Simulation summary

Si2N2O (Cmc21), Ge on Si's site, charge -2 / r2SCAN meta-GGA (remark: metastable, as the same atoms form a lower defect) / Bader effective charge of an individual O atom at a distance of 1.7 Å from the defect center: -1.50 e / average Bader charge of 2 N atoms 1.8 Å from the defect center: -2.16 e / Bader effective charge of an individual N atom at a distance of 2.5 Å from the defect center: -2.23 e / Bader effective charge of an individual Si atom at a distance of 2.8 Å from the defect center: 3.14 e / Bader effective charge of an individual Si atom at a distance of 2.9 Å from the defect center: 3.14 e / Bader effective charge of an individual Si atom at a distance of 3.0 Å from the defect center: 3.13 e